Calculated properties

monoclinic Ca4Cu in Cc, Ag_Cu center, substitution level 1/6 | GGA-PBEsol | ΔE_sub: -0.6 eV
Sr2Ag3InBi4 in C222, Pd substituting for Ag (4-fold site), 1 in 9 | GGA-PBEsol | ΔE_sub: -0.4 eV
trigonal ordered In0.25Ga0.75As0.625Sb0.375 in P3m1, Sn_Sb center (next to 1 Ga and 3 In), substitution level 1/9 | SG4 (remark: doubtful: it includes the strain energy of another functional's geometry) | ΔE_sub: 0.2 eV
tetragonal H6PNO4, Ge_P center, substitution level 1/4 | GGA-PBEsol (remark: doubtful: it relaxed to a cell whose proportions differ from the given one's by over 8%) | ΔE_sub: 4.9 eV
CaPtGa5 in P4/mmm, Cd substituting for Ga (12-fold site), 1 in 20 | DFT-LDA (remark: doubtful: it includes the strain energy of another functional's geometry) | ΔE_sub: 0.1 eV
orthorhombic BeHg3Te4 in Amm2, Au_Hg center (site 2 of 2), substitution level 1/12 | r²SCAN | ΔE_sub: 0.6 eV
tetragonal Cu3AsSe4 in I-42m, S_Se center, substitution level 1/16 | BEEF-vdW (remark: doubtful: it includes the strain energy of another functional's geometry) | ΔE_sub: -0.2 eV
tetragonal CaZrIr4Si4 in P4/mmm, Bi_Si center (site 2 of 2), substitution level 1/16 | GGA-PBEsol | ΔE_sub: 3.1 eV
Sr5Ga5Bi in P-6m2, In substituting for Bi, 1 in 4 | MACE-MPA-0 (machine-learned potential) | ΔE_sub: 1.1 eV
cubic MgRhPdZn in F-43m, Cd_Mg center, substitution level 1/8 | PET-OMAD-S (machine-learned potential) | ΔE_sub: 0.8 eV
tetragonal iron disilicide in P4/mmm, Al_Si center, substitution level 1/36 | optB88-vdW (remark: doubtful: it includes the strain energy of another functional's geometry) | ΔE_sub: -0.6 eV
monoclinic MgPb5SSe5 in P2/m, P_Se center (next to 6 Pb), substitution level 1/10 | r²SCAN | ΔE_sub: 1.8 eV
orthorhombic magnesium sesquicarbide in Pnnm, Br_Mg center, substitution level 1/16 | GGA-PBEsol | ΔE_sub: 3.6 eV
orthorhombic nickel monosilicide in Pmmn, Pd_Ni center, substitution level 1/16 | GGA-PBEsol | ΔE_sub: 0.2 eV
tetragonal Rh2CuAl in P4/mmm, Ga_Al center, substitution level 1/8 | HSE (remark: doubtful: it includes the strain energy of another functional's geometry) | ΔE_sub: 0.7 eV
Co4AsSb3 in Pmm2, P substituting for As, 1 in 4 | PET-OMAD-S (machine-learned potential) | ΔE_sub: -0.4 eV
chalcopyrite magnesium germanium phosphide, As_Mg center, substitution level 1/8 | GGA-PBEsol (remark: doubtful) | ΔE_sub: 2.7 eV
FeB-type titanium monosilicide, Ag_Ti center, substitution level 1/16 | HSE | ΔE_sub: 3.7 eV
HfP2S6 in Fdd2, Te substituting for P, 1 in 8 | optB88-vdW (remark: doubtful: it includes the strain energy of another functional's geometry) | ΔE_sub: 2.8 eV
LaZr2NiN4 in Cmcm, Zn substituting for Ni, 1 in 4 | PET-OMat-S (machine-learned potential) | ΔE_sub: 0.0 eV
tetragonal ordered LiMg0.5Cd0.5Bi in P-4m2, Be_Mg center, substitution level 1/4 | MACE-MPA-0 (machine-learned potential) | ΔE_sub: 1.4 eV
tetragonal La2AuIn8 in P4/mmm, Ba_La center, substitution level 1/8 | r²SCAN | ΔE_sub: 1.0 eV
MgYPd2 in P4/mmm, Pb substituting for Mg, 1 in 8 | HSE (remark: doubtful: it includes the strain energy of another functional's geometry) | ΔE_sub: 0.7 eV
Ba2Nb5O9 in P4/mmm, In substituting for Nb (5-fold site), 1 in 10 | r²SCAN | ΔE_sub: 2.9 eV